DFT results

When the (110) facet of manganese aluminum (space group #221) (film 14.4 angstroms in thickness) is calculated with optB86b-vdW, the D(E) averaged from about 0.2 eV below to about 0.2 eV above E_F is 1.011 states/eV per atom, the spin polarization around the Fermi energy is -42.19 % and the maximum local spin moment is 3.346 μB.
We ran DFT-HSE06 on TlSbF6 (space group C2/m) (remark: doubtful) and found that its directional harmonic mean hole mass ⟨1/m_h*⟩⁻¹ is 2.287 m0.
We ran MACE-MPA-0+D3(BJ) (machine-learned potential) on BiIn3Se6 (space group #11) and found that its arithmetic mean of the Voigt and Reuss shear moduli is 13.56 GPa, its E_Hill is 35.49 GPa, its Poisson's ratio ν_H in the Hill approximation is 0.308, its polycrystalline longitudinal elastic wave velocity v_l is 2.763 km/s, its transverse elastic wave velocity in the polycrystal is 1.454 km/s and its Debye temperature derived from elastic moduli is 162.2 K.
When the (100) facet of Ti5ZnGa2 (space group #139) (film 4.0 angstroms in thickness) is calculated with DFT (LDA), the vacuum work function is 3.61 eV.
When the (100) facet of CrB-type molybdenum monoboride (film 6.3 angstroms in thickness) is calculated with r2SCAN+SOC (remark: doubtful: it includes the strain energy of another functional's geometry), the surface energy per unit area is 3.88 J m⁻².
We ran DFT-r2SCAN on the (11-20) facet of ordered Sc2In0.5Al0.5 (space group #187) (film 4.9 angstroms in thickness) and found that its D(E) averaged from about 0.2 eV below to about 0.2 eV above E_F is 1.748 states/eV per atom.
We ran DFT-HSE06 on a slab cut parallel to the (100) plane of CuAsSe2 (~8 Å thick, indexed on the ordered crystal's axes, outermost As replaced by Sb) and found that its electron affinity χ is 4.18 eV.
When the (100) facet of TiNb7 (space group #139) (film 6.9 angstroms in thickness) is calculated with AM05, the vacuum work function is 4.17 eV.
When the (010) facet of MgPdGa (space group #62) (film 6.3 angstroms in thickness) is calculated with DFT-PBEsol (remark: doubtful), the D(E) averaged from about 0.2 eV below to about 0.2 eV above E_F is 0.411 states/eV per atom.
We ran SCAN+rVV10 on the (100) facet of SrMgIn3 (space group #119) (film 9.3 angstroms in thickness) (remark: doubtful) and found that its D(E) averaged from about 0.2 eV below to about 0.2 eV above E_F is 0.433 states/eV per atom.
When ordered Cd0.6Hg0.4Se0.8Te0.2 (space group #1) is calculated with r2SCAN+D3(BJ), the calculated energy gap between occupied and unoccupied states is 0.173 eV.
We ran DFT-HSE06 on AgHg3SbO6 (space group #167) and found that its calculated band-gap energy is 1.96 eV.